First-principles data

PBEsol run on (010) Ni1 Ru4 surface (space group Immm, orthorhombic), d_slab = 7.4 Å finished: density of states within about 0.2 eV of the Fermi level = 1.371 states/eV per atom
SG4 run on Cu2 Pd3 (space group P4/mmm, tetragonal) finished: density of states within about 0.2 eV of the Fermi level = 1.077 states/eV per atom
r2SCAN run on O1 Pd1 Sc3, (100) surface slab, ~9 Å thick, indexed on the ordered crystal's axes, outermost Sc replaced by Bi finished: density of states within about 0.2 eV of the Fermi level = 0.590 states/eV per atom
r2SCAN run on Mg3La3Pt2Pd (space group P-62m), (10-10) surface, 13.2 Å film finished: density of states within about 0.2 eV of the Fermi level = 0.782 states/eV per atom
r2SCAN run on Nb1 Pd1 Zn2, (110) surface slab, ~8 Å thick, indexed on the ordered crystal's axes, outermost Nb replaced by W finished: density of states within about 0.2 eV of the Fermi level = 0.477 states/eV per atom
rev-vdW-DF2 run on Ba2MgAu (space group P4/mmm), (110) surface, 11.4 Å film finished: density of states within about 0.2 eV of the Fermi level = 1.024 states/eV per atom
r2SCAN run on Rh4Pt5 (space group I4/mmm), (110) surface, 11.6 Å film finished: density of states within about 0.2 eV of the Fermi level = 1.817 states/eV per atom
HSE06 run on N1 Ti3 (space group R-3c, rhombohedral) finished: density of states within about 0.2 eV of the Fermi level = 0.511 states/eV per atom
HSE06 run on (110) Au1 Cu1 In1 surface (space group I4mm, tetragonal), d_slab = 9.6 Å (remark: doubtful) finished: density of states within about 0.2 eV of the Fermi level = 0.250 states/eV per atom
PBEsol run on Ge2 Mg4 Pd1 Pt1, (11-20) surface slab, ~9 Å thick, outermost Mg replaced by Zn finished: density of states within about 0.2 eV of the Fermi level = 0.263 states/eV per atom
HSE06 run on Ga1 In2 Mg3, (010) surface slab, ~14 Å slab cut parallel to {110} of the tetragonal parent structure, with Al occupying the outermost Ga sites (remark: doubtful) finished: density of states within about 0.2 eV of the Fermi level = 0.355 states/eV per atom
HSEsol run on Ca2 Ga6 La1 (space group P6/mmm, hexagonal) finished: density of states within about 0.2 eV of the Fermi level = 0.400 states/eV per atom